Q: What does DD-PBE0 on HSE06 geometries give for substitutional Be on the Ga site adjacent to a vacant Ga site in wurtzite gallium mononitride (charge -2, spin 1, about C1 symmetry, nucleus: N with 3 Ga at 1.92 to 1.93 Å, 3.63 Å from the atom with the most spin)?
A: The ¹⁴N isotropic hyperfine coupling constant is 16.8 MHz, the dipolar hyperfine coupling T of ¹⁴N (A∥ = A_iso + 2T) is 18.6 MHz, the quadrupolar coupling constant C_Q for nitrogen-14 is 3.85 MHz and the atomic spin population (Voronoi partitioning) is 0.809 electrons.

Task: estimate the HSE06 result for Sc on Al's site next to interstitial N in wurtzite AlN [P63mc] (charge +2, spin 1/2, about Cs symmetry, nucleus: N with 4 Al at 1.83 to 1.91 Å, 2.91 Å from the atom with the most spin, mean of 2 alike).
Answer: ¹⁴N isotropic hyperfine coupling constant 2.11 MHz, dipolar hyperfine coupling T of ¹⁴N (A∥ = A_iso + 2T) 0.66 MHz, quadrupolar coupling constant C_Q for nitrogen-14 0.29 MHz, asymmetry of the EFG tensor 0.76, atomic spin population (Voronoi partitioning) 0.010 electrons and integrated s spin density inside the atomic PAW sphere 0.001 electrons

Task: estimate the HSE06 result for B on N's site next to a vacancy of N in h-BN [P63/mmc] (at the measured lattice, charge 0, spin 1/2, about Cs symmetry, nucleus: N with 3 B at 1.44 to 1.45 Å, 3.59 Å from the atom with the most spin, mean of 2 alike).
Answer: ¹⁴N isotropic hyperfine coupling constant 2.53 MHz, dipolar hyperfine coupling T of ¹⁴N (A∥ = A_iso + 2T) 0.78 MHz, quadrupolar coupling constant C_Q for nitrogen-14 -0.10 MHz, atomic spin population (Voronoi partitioning) 0.017 electrons, integrated s spin density inside the atomic PAW sphere 0.001 electrons and local p-channel spin population (PAW-sphere projection) 0.009 electrons